First-principles data

C9H15NO3 (P2_1); r2SCAN+rVV10; electrons per atom (filled shells, C 2p): 2.7; band centre from the valence band top (filled shells, C 2p): -4.66 eV; electrons per atom (filled shells, H 1s): 0.6; band centre from the valence band top (filled shells, H 1s): -4.63 eV; electrons per atom (filled shells, O 2p): 4.6; band centre from the valence band top (filled shells, O 2p): -3.23 eV
B2TiW2 (P4/mbm); r²SCAN; electrons per atom (filled shells, Ti 3d): 2.9; band centre from the Fermi level (filled shells, Ti 3d): -2.74 eV; electrons per atom (filled shells, W 5d): 4.9; band centre from the Fermi level (filled shells, W 5d): -3.64 eV; electrons per atom (filled shells, B 2p): 2.6; band centre from the Fermi level (filled shells, B 2p): -4.84 eV
CrSi2Zr (Pbam); r²SCAN; electrons per atom (filled shells, Zr 4d): 3.2; band centre from the Fermi level (filled shells, Zr 4d): -2.67 eV; electrons per atom (filled shells, Cr 3d): 5.3; band centre from the Fermi level (filled shells, Cr 3d): -2.30 eV; electrons per atom (filled shells, Si 3p): 2.8; band centre from the Fermi level (filled shells, Si 3p): -3.64 eV
Sc2Pd3In2 (R-3m); r²SCAN; electrons per atom (filled shells, In 5p): 2.3; band centre from the Fermi level (filled shells, In 5p): -3.15 eV
Cs5F2O4Tc (Amm2); r2SCAN+rVV10; electrons per atom (filled shells, Cs 5p): 5.9; band centre from the valence band top (filled shells, Cs 5p): -9.77 eV; electrons per atom (filled shells, Tc 4d): 4.7; band centre from the valence band top (filled shells, Tc 4d): -5.01 eV; electrons per atom (filled shells, O 2p): 5.0; band centre from the valence band top (filled shells, O 2p): -4.33 eV
GeMn8 (Fmmm); r²SCAN; electrons per atom (filled shells, Mn 3d): 5.6; band centre from the Fermi level (filled shells, Mn 3d): -3.53 eV; electrons per atom (filled shells, Ge 4s): 1.6; band centre from the Fermi level (filled shells, Ge 4s): -9.38 eV; electrons per atom (filled shells, Ge 4p): 3.7; band centre from the Fermi level (filled shells, Ge 4p): -3.88 eV
PtSi3Sr2 (Fmmm); r²SCAN; electrons per atom (filled shells, Pt 5d): 9.2; band centre from the Fermi level (filled shells, Pt 5d): -3.44 eV; electrons per atom (filled shells, Si 3p): 3.3; band centre from the Fermi level (filled shells, Si 3p): -2.84 eV
Br4Cl2Rb2Tc (I4/mmm); r2SCAN+rVV10; electrons per atom (filled shells, Cl 3p): 5.5; band centre from the valence band top (filled shells, Cl 3p): -2.17 eV